Calculated properties

rhombohedral KNbO3 [R3m], -1% biaxial strain in the (0001) plane by r2SCAN meta-GGA -> lowest optical phonon at the zone centre (negative if imaginary) 183.6 cm⁻¹, mean electronic relative permittivity 4.976, long-wavelength refractive index (mean over directions) 2.231, birefringence (extraordinary less ordinary index) -0.075 [expt.: unstrained KNbO3 (Amm2): electronic permittivity 4.69, refractive index 2.3; unstrained KNbO3 (orthorhombic, Amm2): size of the birefringence 0.1789 (single crystal, at 532 nm)]
VIr2Rh [P4/mmm] by optB88-vdW -> elastic Debye temperature 477.6 K